DFT results

Calculations on the (010) surface plane of ThLi2K2S4 (C2/m) (8.2 Å film) with PET-MAD-S 1.6 (machine-learned potential) yield a γ_surf of 0.79 J/m^2.

With HSE06, we obtain for the (110) surface plane of Pt2YMg (Fm-3m) (7.0 Å film) (remark: doubtful: it includes the strain energy of another functional's geometry) a γ_surf of 1.05 J/m^2.

With PBEsol, we obtain for the (110) surface of TiRuCoGe (F-43m) (6.3 Å film) a γ_surf of 1.94 J/m^2.

With SevenNet-0 (machine-learned potential), we obtain for the (001) surface plane of Ta2Y2C3 (C2/m) (5.4 Å film) a γ_surf of 1.37 J/m^2.

Calculations on the (11-20) surface plane of Pd2TeSe6 (P-31m) (6.7 Å film) with PBEsol yield a γ_surf of 0.26 J/m^2.

Calculations on the (110) surface of In2AsSb (Pmc21) (7.7 Å film) with HSEsol (remark: doubtful: it includes the strain energy of another functional's geometry) yield a γ_surf of 0.43 J/m^2.

Calculations on the (001) surface plane of AlNi2P (P2_1/c) (7.8 Å film) with MACE-MPA-0 (machine-learned potential) yield a γ_surf of 1.82 J/m^2.

With LDA, we obtain for the (100) surface plane of CuAsSe2 (Pna2_1) (11.4 Å film) (remark: doubtful: it includes the strain energy of another functional's geometry) a γ_surf of 0.33 J/m^2.

With MS1, we obtain for the (100) surface plane of β-NaFeO2-type SnMgN2 (5.9 Å film) (remark: doubtful: it includes the strain energy of another functional's geometry) a γ_surf of 1.61 J/m^2.

With vdW-DF-cx, we obtain for the (110) surface plane of Fe8Si (I4/mmm) (10.3 Å film) (remark: doubtful: it includes the strain energy of another functional's geometry) a γ_surf of 3.55 J/m^2.

Calculations on the (110) surface of Ti4CO (I41md) (9.9 Å film) with LDA (remark: doubtful: it includes the strain energy of another functional's geometry) yield a γ_surf of 3.29 J/m^2.

Calculations on the (100) surface plane of TiZrAs (I4/mmm) (7.5 Å film) with HISS (remark: doubtful: it includes the strain energy of another functional's geometry) yield a γ_surf of 2.17 J/m^2.